Simulation summary

Compound  Space group  Case  Functional  Remark  Result
Ta(NH2)(HI)I3* decomposition to Ta(NH2)I3* and HI* over the N-terminated (10-11) facet of epsilon-TaN  -  -  rev-vdW-DF2  this method missed its lab check; further bonds break past the saddle  E_a from the adsorbed reactant 0.20 eV
α-cristobalite SiO2(101) slab terminated by 4.9 single Si–OH groups per nm² of surface  -  etch step (*O)2Si(OH)2 + HF(g) → (*O)SiF(OH)2 + *OH (HF breaking the Si-O back bond; once the site has reacted with 1 H2O), 1.63 nm² cell  transition-state theory on RPBE//r²SCAN+rVV10  r2SCAN+rVV10 missed its lab check on barriers  base-10 logarithm of the reaction rate in s⁻¹ per unoccupied site, starting from the gaseous reactant at 1 Torr and 25 °C -15.9; base-10 logarithm of the reaction rate in s⁻¹ per unoccupied site, starting from the gaseous reactant at 1 Torr and 250 °C -8.4; base-10 logarithm of the reaction rate in s⁻¹ per unoccupied site, starting from the gaseous reactant at 1 Torr and 600 °C -4.4; log10 of the rate constant in s⁻¹ for reaction from the adsorbed state at 25 °C -11.4; log10 of the rate constant in s⁻¹ for reaction from the adsorbed state at 250 °C -1.5; log10 of the rate constant in s⁻¹ for reaction from the adsorbed state at 600 °C 3.7
Al2O3 on Si(001)  -  Si atom (bonded to 1 O at 1.66 Å and 3 Si at 2.33 to 2.39 Å; 0.7 Å into the Si from the interface) in a stack  HSE06 ΔSCF  atoms' shifts narrowly missed their lab check; one small model of the interface; the frozen core made Si's shifts 12% too large in test molecules  Si 2p core-level shift with respect to the mean binding energy in the silicon interior 0.89 eV
short-circuited MIM structure (insulator: wurtzite GaN(0001), electrodes: MoSi2(110))  -  8 cation planes thick, tetragonal MoSi2 strained to fit the film, single domain  r²SCAN+rVV10  this method missed its lab check; the electrode is strained by up to 5.8%; an electrode reconstructed; an interface reacted; includes any change in the interface's bonding  n-type Schottky barrier for P away from the electrode relative to P toward it -0.65 eV; n-type SBH difference between polarization states (away from minus toward the electrode, scaled to large film thickness) -0.64 eV; λ_eff -0.021 angstrom
Pt2Si  I4/mmm  Si on Pt's site  r²SCAN + dilute-defect thermodynamics  not checked against measurements  effective defect formation energy in the stoichiometric compound at low temperature 2.87 eV
4H-SiC  -  O interstitial (O_i), in the lowest form on its migration path  r2SCAN  a rival form or path lies close; not checked against measurements  lowest principal elastic dipole moment at charge 0 (positive sign: defect expands the lattice) 2.8 eV; second-largest principal component of the elastic dipole tensor for charge state 0 (positive if the defect expands the lattice) 7.8 eV; P_1 in the 0 charge state (elastic dipole principal values ordered P_1 ≥ P_2 ≥ P_3, positive for dilatation of the crystal) 31.7 eV
ZrSi2  Cmcm, orthorhombic  (011) surface plane, outer planes as cut: Si2/Zr/Si/Si at depths of 0.0/0.5/0.7/1.1 Å, axes: 3.7 × 14.8 × 3.7 Å  optB88-vdW//rev-vdW-DF2  not checked against measurements; the surface reconstructs far from this termination  surface energy γ (at mid-range chemical potentials) 1.63 J m⁻²
gas-phase dissociative ionization e⁻ + NEtMe → C2H5 + NMe⁺ (rearranged) + 2 e⁻  -  parent molecule: ethylmethylaminyl radical  ωB97M-V//ωB97X-D3(BJ)  not checked against measurements  0 K thermochemical limit for the reaction 10.66 eV